## cadmium hydroxide chloride (R3m)
HSE results
theoretical E_gap: 4.0 eV

## Pd₆B (C2/c), (110) surface plane
r2SCAN+rVV10 results
work function: 4.6 eV

## Sr2La2Mg2TaSbO12 (P1)
HSE results
cell volume per atom: 13 Å³ per atom

## CaPd₆Ag (P4/mmm), (100) surface plane
r2SCAN+rVV10 results
surface energy: 1.7 J m-2